Computed values

MgCaLi$_{2}$As$_{2}$ (F$\bar{4}$3m, No. 216) by HSE => average volume per atom 22.1 Å³ per atom
AlNi$_{9}$Lu$_{2}$ (Cmmm, No. 65), (011)-oriented surface by r²SCAN => surface energy per unit area 2.23 J/m^2
Fe$_{4}$HfP$_{2}$ (P4$_{2}$/mnm, No. 136), (110)-oriented surface by r²SCAN => surface energy per unit area 1.91 J/m^2
Th$_{5}$CdTe$_{4}$ (P4/mmm, No. 123) by HSE => theoretical band gap 0.00 eV
NiMn$_{5}$Ti$_{4}$Ge$_{2}$ (Amm2, No. 38) by r²SCAN => average volume per atom 14.2 Å³ per atom
copper(II) selenide (R$\bar{3}$m, No. 166) by HSE => theoretical band gap 0.00 eV
ZnHf$_{2}$Si$_{4}$ (Cmcm, No. 63) by r²SCAN => net magnetic moment μ 0.00 μ_B/atom
In6ReO12 (R-3) by r²SCAN => mass density 7.57 g/cm³, energy relative to competing phases 43 meV per atom, cohesive energy 4.74 eV atom⁻¹
Cr$_{3}$S$_{4}$ (Cmcm, No. 63) by r²SCAN => enthalpy of formation -0.91 eV atom⁻¹ [experimental value: Cr3S4 (brezinaite, C2/m): formation enthalpy = -599.2 kJ/mol (298.15 K)]
Al$_{3}$LuO$_{6}$ (Iba2, No. 45) by r²SCAN => enthalpy of formation -3.37 eV atom⁻¹
BiCrTb$_{3}$Nd$_{3}$Te (P$\bar{6}$, No. 174), spin polarization neglected by r²SCAN => mass density 8.16 g/cm³, DOS at the Fermi level 0.793 per eV per atom
TaCo3 (R-3m) by r²SCAN => enthalpy of formation -0.08 eV atom⁻¹